At the r2SCAN+U level, LaZnFe2O6 [Pm] shows a mean Bader basin volume (La) of 17.0 Å³, a mean Bader basin volume (Zn) of 10.3 Å³, a mean Bader basin volume (Fe) of 7.1 Å³ and a mean Bader basin volume (O) of 11.8 Å³. At the DFT (r2SCAN) level, L21 AlCo2Ti shows a mean Bader basin volume (Co) of 16.8 Å³, a mean Bader basin volume (Ti) of 9.2 Å³ and a mean Bader basin volume (Al) of 6.4 Å³. At the DFT (r2SCAN) level, Mn2PdRh9 [P4/mmm] shows a mean Bader basin volume (Mn) of 9.8 Å³, a mean Bader basin volume (Rh) of 14.7 Å³ and a mean Bader basin volume (Pd) of 13.9 Å³. At the DFT (r2SCAN) level, cristobalite-type boron arsenate shows a mean Bader basin volume (B) of 1.1 Å³, a mean Bader basin volume (As) of 7.4 Å³ and a mean Bader basin volume (O) of 15.0 Å³. According to DFT (r2SCAN), Co8Nb3Zn [R3m] has a mean Bader basin volume (Nb) of 14.1 Å³, a mean Bader basin volume (Co) of 12.2 Å³ and a mean Bader basin volume (Zn) of 12.8 Å³. At the r2SCAN+rVV10 level, Cd2As3I [C2/c] shows a mean Bader basin volume (Cd) of 21.4 Å³, a mean Bader basin volume (As) of 25.1 Å³ and a mean Bader basin volume (I) of 41.7 Å³. At the r2SCAN+rVV10 level, FrSe3YZn [Cmcm] shows a mean Bader basin volume (Fr) of 41.7 Å³, a mean Bader basin volume (Y) of 14.9 Å³, a mean Bader basin volume (Zn) of 14.3 Å³ and a mean Bader basin volume (Se) of 37.1 Å³. According to DFT (r2SCAN), Ir5Pd [Cmmm] has a mean Bader basin volume (Ir) of 14.6 Å³ and a mean Bader basin volume (Pd) of 13.0 Å³. According to DFT (r2SCAN), K2Ga2As2O7 [Imm2] has a mean Bader basin volume (K) of 22.3 Å³, a mean Bader basin volume (Ga) of 9.4 Å³, a mean Bader basin volume (As) of 20.7 Å³ and a mean Bader basin volume (O) of 17.5 Å³. According to DFT (r2SCAN), Co4Ga3Sc [P4/mmm] has a mean Bader basin volume (Sc) of 9.4 Å³, a mean Bader basin volume (Co) of 13.1 Å³ and a mean Bader basin volume (Ga) of 12.6 Å³. According to DFT (r2SCAN), CGaTi2Zr [P4/mmm] has a mean Bader basin volume (Zr) of 14.8 Å³, a mean Bader basin volume (Ti) of 11.7 Å³, a mean Bader basin volume (Ga) of 26.0 Å³ and a mean Bader basin volume (C) of 14.1 Å³. According to DFT (r2SCAN), GePd6Sr2 [C2/m] has a mean Bader basin volume (Sr) of 17.1 Å³, a mean Bader basin volume (Pd) of 20.3 Å³ and a mean Bader basin volume (Ge) of 15.7 Å³.